DFT results

When the reaction SiCl4 → SiCl3* + Cl* on amorphous HfO2 film surface with an areal OH density of 6.7/nm² (supercell area of 1.19 nm²) is calculated with r²SCAN+rVV10 (remark: one patch of a glass that a learned potential made), the length of the new Si-O bond in the product is 1.72 Å and the length of the new Cl-Hf bond in the product is 2.80 Å.